With BEEF-vdW on rescaled rev-vdW-DF2 geometries, we obtain for Ti-doped Mo(100) (one substitutional dopant, site 4.6 Å below the surface) (remark: the same calculation in rev-vdW-DF2 missed its lab check on pure metals) a substitution energy (Ti taken from solid Ti, Mo returned to solid Mo) of -0.54 eV.